Calculated properties

Compound & Symmetry & Theory & Remark & Spin moment of Cr [μB] \\
\hline
SmCrO3 & Pnma & PBE+U & 4f moments left out & 2.41 \\